When the gas-phase dissociative electron attachment e⁻ + Cu(acac)(PMe3) → Cu(PMe3)⁻ (as loosely held pieces) + acac (acac: acetylacetonato) is calculated with PBE0-D3(BJ)//ωB97X-D3(BJ) (remark: not checked against measurements), the thermochemical threshold energy at 0 K is 3.72 eV.
When the gas-phase dissociative ionization e⁻ + Sc(OH)(OEt)2 → Sc(OEt)2⁺ + OH + 2 e⁻ is calculated with CCSD(T)//ωB97X-D3(BJ) (remark: not checked against measurements), the thermochemical threshold energy at 0 K is 11.14 eV.
We ran B2GP-PLYP-D3(BJ)//ωB97X-D3(BJ) on the gas-phase dissociative electron attachment e⁻ + YCp2(SiH3) → YCp2 + SiH3⁻ (remark: not checked against measurements) and found that its thermochemical threshold energy at 0 K is 1.62 eV.
When the gas-phase dissociative ionization e⁻ + SiPhF2 → SiF2 + Ph⁺ + 2 e⁻ is calculated with CCSD(T)//ωB97X-D3(BJ) (remark: not checked against measurements), the thermochemical threshold energy at 0 K is 10.41 eV.
When the gas-phase ion-pair formation e⁻ + Pt(MeCp)HMe2 → Pt(MeCp)Me2⁺ + H⁻ + e⁻ is calculated with PBE0-D3(BJ)//ωB97X-D3(BJ) (remark: not checked against measurements), the thermochemical threshold energy at 0 K is 8.83 eV.
When the gas-phase dissociative ionization e⁻ + NbF5(NHMe2) → NbF5⁺ + HNMe2 + 2 e⁻ is calculated with PBE0-D3(BJ)//ωB97X-D3(BJ) (remark: not checked against measurements), the thermochemical threshold energy at 0 K is 14.44 eV.
When the gas-phase dissociative ionization e⁻ + SnCl3(NMe2) → SnCl3⁺ + NMe2 + 2 e⁻ is calculated with CCSD(T)//ωB97X-D3(BJ) (remark: not checked against measurements), the thermochemical threshold energy at 0 K is 11.29 eV.
We ran ωB97M-V//ωB97X-D3(BJ) on the gas-phase ion-pair formation e⁻ + Hdmap → CH3CH(CH2)OH⁻ + NMe2⁺ (rearranged) + e⁻ (parent molecule: 1-dimethylamino-2-propanol) (remark: not checked against measurements) and found that its thermochemical threshold energy at 0 K is 8.55 eV.
We ran CCSD(T)//ωB97X-D3(BJ) on the gas-phase dissociative ionization e⁻ + HNsBu2 → CH3CH2CH(CH3)NH + CH3CHCH2CH3⁺ + 2 e⁻ (parent molecule: di-sec-butylamine) and found that its thermochemical threshold energy at 0 K is 10.73 eV.
We ran B2GP-PLYP-D3(BJ)//ωB97X-D3(BJ) on the gas-phase dissociative electron attachment e⁻ + Ni(OH)(dmamp) → Ni(OH)⁻ + dmamp (dmamp: 1-dimethylamino-2-methyl-2-propoxo) (remark: not checked against measurements; a ground state's spin is unsure) and found that its thermochemical threshold energy at 0 K is 3.89 eV.
When the gas-phase dissociative electron attachment e⁻ + Fe(CO)3(py) → Fe(CO)3⁻ + pyridine (py: pyridine) is calculated with ωB97M-V//ωB97X-D3(BJ) (remark: not checked against measurements; a ground state's spin is unsure), the thermochemical threshold energy at 0 K is -0.04 eV.
We ran ωB97M-V//ωB97X-D3(BJ) on the gas-phase ion-pair formation e⁻ + Ti(NH2)2(NMe2) → Ti(NH2)2⁻ + NMe2⁺ (rearranged) + e⁻ (remark: not checked against measurements) and found that its thermochemical threshold energy at 0 K is 8.87 eV.